## ZrSiSe/single-layer WSi₂N₄
r2SCAN+rVV10 with HSE06 band edges results
remark: this method failed a lab check: a barrier's change between two contacts, against spectra
electron barrier height: 1.96 eV
hole barrier height: 0.732 eV

## amorphous Si₀.₈Ti₀.₂O₁.₄₅N₀.₃₆/GaN interface
r2SCAN with hybrid band edges results
remark: a learned potential made the glass; this method failed a lab check: barrier for electrons
conduction-edge offset (Si₀.₈Ti₀.₂O₁.₄₅N₀.₃₆ relative to GaN): 2.77 eV

## cubic Fe₄N(110) deposited on rhombohedral LaAlO₃(112̄0), lattice match 3
r2SCAN+rVV10 with HSE06 band edges results
remark: this method failed a lab check: a barrier's change between two metals on one substrate
electron barrier height: 1.42 eV
hole barrier height: 3.83 eV

## bcc Mo(110) deposited on tetragonal ScPO₄(100), lattice match 2
r2SCAN+rVV10 with HSE06 band edges results
remark: this method failed a lab check: a barrier's change between two metals on one substrate
electron barrier height: 1.88 eV
hole barrier height: 4.83 eV

## Fm-3m YB12(110) on F-43m CuI(110)
r2SCAN+rVV10 with HSE06 band edges results
remark: this method failed a lab check: a barrier's change between two metals on one substrate
electron barrier height: 2.04 eV
hole barrier height: 0.515 eV

## CaSi/Si(110) contact
r2SCAN with HSE06 band edges results
electron barrier height: 0.530 eV
hole barrier height: 0.589 eV

## fcc Al(111) deposited on cubic BaF₂(111)
r2SCAN+rVV10 with HSE06 band edges results
remark: this method failed a lab check: a barrier's change between two metals on one substrate
electron barrier height: 2.33 eV
hole barrier height: 6.51 eV

## amorphous Si₀.₇Mg₀.₃O₁.₇/GaN interface
r2SCAN with hybrid band edges results
remark: a learned potential made the glass; this method failed a lab check: barrier for electrons
conduction-edge offset (Si₀.₇Mg₀.₃O₁.₇ relative to GaN): 3.73 eV